1. MoO2Br2 on Mo(110) with 10.7 preadsorbed Si atoms per nm², 1.12 nm² cell: rev-vdW-DF2 (remark: this method missed its lab check on clean surfaces; an adsorbed state may be short-lived) surface binding energy of the adsorbate, Eb (negative if bound) -2.38 eV
2. Si(100)-(2×1) with one NH2 and one H on each dimer (NH2 all on the same side of the row) and adsorbed H2, coverage 0.85 per nm², intact: rev-vdW-DF2//r²SCAN+rVV10 (remark: not checked against measurements) adsorption energy, negative when adsorption is favourable -0.06 eV
3. SiH3Cl on a NiSi(010) surface terminated by both Ni and Si atoms (indexed with b < a < c): rev-vdW-DF2 (remark: this method missed its lab check; some starts fell apart, so it may be short-lived) surface binding energy of the adsorbate, Eb (negative if bound) -0.96 eV, E_form (ref. SiH4(g), HCl(g), H2(g)) -1.71 eV
4. SiMe4 adsorbed on α-cristobalite SiO2(101) with 2.4 OSiMe3 and 2.4 OH per nm², coverage 0.61 per nm², intact: ωB97M-V//r²SCAN+rVV10 (remark: not checked against measurements; distant slab atoms move, so it may depend on the cell's size; one of several forms of this termination) adsorption energy, negative when adsorption is favourable -0.42 eV
5. incoming Cl atom adsorbed on Ir(111) with 9.7 O per nm² already on the surface, 1.03 nm² cell: RPBE//rev-vdW-DF2 (remark: the same calculation in rev-vdW-DF2 missed its lab check on clean surfaces; the layer rearranges into a higher form than its reference, and a lower one may exist; the search may have missed a lower arrangement of the layer) surface binding energy of the adsorbate, Eb (negative if bound) -1.83 eV, change in E_ads with respect to the pristine surface (positive = less strongly bound) 0.74 eV
6. Al(CH3)3 adsorbed on Al-terminated θ-CuAl2(001) precovered with 1.6 hfac per nm², 1.83 nm² cell, hfac: hexafluoroacetylacetonate: rev-vdW-DF2 (remark: this method missed its lab check on clean surfaces; the surface itself rearranges) surface binding energy of the adsorbate, Eb (negative if bound) -0.92 eV
7. CH3OH on the silicon-terminated IrSi(011) surface, Miller index referred to axes b < a < c: rev-vdW-DF2 (remark: this method missed its lab check) surface binding energy of the adsorbate, Eb (negative if bound) -0.98 eV, E_form (ref. CH4(g), H2O(g), H2(g)) 0.20 eV
8. MeNH2 adsorbed on amorphous HfO2 with 6.7 OH per nm², coverage 0.84 per nm², intact: r²SCAN+rVV10 (remark: not checked against measurements; one small patch, and a learned potential made the glass) adsorption energy, negative when adsorption is favourable -1.26 eV